Simulation summary

DFT (r2SCAN) gives B19 MoRh [Pmma, orthorhombic] (+2.4% [010] uniaxial strain) a density of states within about 0.2 eV of the Fermi level of 0.787 states/eV per atom, a mean Fermi velocity of 5.052 10⁵ m/s and a uniaxial stress, positive in tension of 9.835 GPa.
r2SCAN-L gives CaZr2Ru2 [I4/mmm, tetragonal] a density of states within about 0.2 eV of the Fermi level of 0.630 states/eV per atom.
DFT-PBEsol predicts that Au2As [Fm-3m, cubic] has a density of states within about 0.2 eV of the Fermi level of 0.287 states/eV per atom, a mean Fermi velocity of 8.347 10⁵ m/s, a Drude plasma energy (mean over directions) of 5.254 eV and a resistivity times mean free path, ρλ (mean over directions) of 15.44 10⁻¹⁶ Ω m².
vdW-DF-C09 gives VRh3 [Pm-3m] a density of states within about 0.2 eV of the Fermi level of 0.592 states/eV per atom and a mean Fermi velocity of 4.854 10⁵ m/s.
DFT-PBEsol gives Cd2B [P-3m1, trigonal] a density of states within about 0.2 eV of the Fermi level of 0.318 states/eV per atom.
MS-B86bl gives Sc2SnS [R-3m] a density of states within about 0.2 eV of the Fermi level of 0.642 states/eV per atom and a mean Fermi velocity of 3.786 10⁵ m/s.
optB88-vdW gives Ru2NiAl3 [P-3m1, trigonal] (at 7.5 GPa) a density of states within about 0.2 eV of the Fermi level of 0.228 states/eV per atom.
rev-vdW-DF2 predicts that CdSn2Se2Te [P3m1, trigonal] (biaxial ε_∥ = +1.5%, (0001) plane) has a density of states within about 0.2 eV of the Fermi level of 0.035 states/eV per atom.
r2SCAN+rVV10 predicts that LaNiZnGe [R3m, rhombohedral] has a density of states within about 0.2 eV of the Fermi level of 0.626 states/eV per atom, a mean Fermi velocity of 3.880 10⁵ m/s, a Drude plasma energy (mean over directions) of 4.110 eV, a Drude plasma energy (in the basal plane) of 4.455 eV, a Drude plasma energy (along c) of 3.312 eV and a resistivity times mean free path, ρλ (mean over directions) of 14.37 10⁻¹⁶ Ω m².
MS1 predicts that NiAs-type IrSn has a density of states within about 0.2 eV of the Fermi level of 0.392 states/eV per atom and a mean Fermi velocity of 8.062 10⁵ m/s.
DFT (r2SCAN) gives Ca2AuGa [Fm-3m, cubic] a density of states within about 0.2 eV of the Fermi level of 0.513 states/eV per atom, a mean Fermi velocity of 8.361 10⁵ m/s, a Drude plasma energy (mean over directions) of 6.495 eV and a resistivity times mean free path, ρλ (mean over directions) of 10.36 10⁻¹⁶ Ω m².
optB86b-vdW gives TiNbGaAl [Pmmm, orthorhombic] (biaxial ε_∥ = +1%, (100) plane) a density of states within about 0.2 eV of the Fermi level of 0.541 states/eV per atom, a mean Fermi velocity of 4.925 10⁵ m/s, an energy relative to the unstrained cell of 0.927 meV/atom and a mean in-plane stress, positive in tension of 1.020 GPa.
TPSS gives Nb2Mo4IrPt [Pm] a density of states within about 0.2 eV of the Fermi level of 1.135 states/eV per atom.
DFT (r2SCAN) predicts that TaRhPt [P63/mmc] has a density of states within about 0.2 eV of the Fermi level of 0.592 states/eV per atom.
hybrid DFT (HSE06) gives La2GaSi2 [Immm] a density of states within about 0.2 eV of the Fermi level of 0.499 states/eV per atom.
PBEsol+SOC gives HfZrIn [I4mm, tetragonal] a density of states within about 0.2 eV of the Fermi level of 1.002 states/eV per atom and a mean Fermi velocity of 3.553 10⁵ m/s.
DFT-PBEsol gives Co3Al2Ge2 [Immm] a density of states within about 0.2 eV of the Fermi level of 0.473 states/eV per atom, a shear modulus (Hill average) of 91.31 GPa, a Young's modulus (Hill average) of 231.5 GPa, a Poisson's ratio (Hill average) of 0.268, a longitudinal speed of sound in a polycrystal of 6.389 km/s and a transverse speed of sound in a polycrystal of 3.598 km/s.
hybrid DFT (HSE06) predicts that Pt2Ag3 [Immm, orthorhombic] has a density of states within about 0.2 eV of the Fermi level of 0.298 states/eV per atom.
DFT (LDA) predicts that Sc3InO [Pm-3m, cubic] has a density of states within about 0.2 eV of the Fermi level of 0.665 states/eV per atom.
MS-PBEl gives Ag2CuAl [Imm2, orthorhombic] a density of states within about 0.2 eV of the Fermi level of 0.276 states/eV per atom and a mean Fermi velocity of 10.51 10⁵ m/s.
DFT (LDA) gives Ca2NiAuN [P4/mmm, tetragonal] (remark: doubtful: the average over energy may be far from the value at the Fermi level itself, and can even change the other way) a density of states within about 0.2 eV of the Fermi level of 0.437 states/eV per atom.
r2SCAN+SOC gives V6CN2 [P-31m, trigonal] a density of states within about 0.2 eV of the Fermi level of 0.488 states/eV per atom.
DFT (r2SCAN) gives VNiC [P-62m, hexagonal] (at the lattice parameters of TiNiC) a density of states within about 0.2 eV of the Fermi level of 0.577 states/eV per atom, a spin polarisation near the Fermi level of 40.64 % and a largest spin moment on one atom of 0.572 μB.
BLYP predicts that Mo4CoSi [I422, tetragonal] has a density of states within about 0.2 eV of the Fermi level of 1.028 states/eV per atom.
DFT (LDA) gives D022 TaPd3 [I4/mmm, tetragonal] a density of states within about 0.2 eV of the Fermi level of 0.351 states/eV per atom and a mean Fermi velocity of 5.437 10⁵ m/s.
rMGGAC gives α′-Ag3In [Pm-3m] (+3.6% shear strain between [110] and [001]) a density of states within about 0.2 eV of the Fermi level of 0.286 states/eV per atom and a mean Fermi velocity of 12.59 10⁵ m/s.
optB88-vdW predicts that Cd3Sn2SeTe4 [I4mm, tetragonal] has a density of states within about 0.2 eV of the Fermi level of 0.208 states/eV per atom.
AM05 gives LaCu2Ga3 [P6/mmm, hexagonal] (biaxial ε_∥ = -1.6%, (10-10) plane) a density of states within about 0.2 eV of the Fermi level of 0.299 states/eV per atom and a mean in-plane stress, positive in tension of -3.417 GPa.
rMGGAC predicts that MgY3N [Pm-3m] (+1.5% biaxial strain in the (001) plane) (remark: doubtful: the average over energy may be far from the value at the Fermi level itself, and can even change the other way) has a density of states within about 0.2 eV of the Fermi level of 0.630 states/eV per atom.
AM05 predicts that CoNiP [P-62m, hexagonal] (at the lattice parameters of RhNiP) has a density of states within about 0.2 eV of the Fermi level of 0.762 states/eV per atom, a spin polarisation near the Fermi level of -17.23 % and a largest spin moment on one atom of 0.099 μB.
DFT-PBEsol predicts that CaZnPN [P4/nmm, tetragonal] has a density of states within about 0.2 eV of the Fermi level of 0.188 states/eV per atom.
HISS+SOC gives Zr2PtPdSi2 [P-6m2, hexagonal] a density of states within about 0.2 eV of the Fermi level of 0.553 states/eV per atom.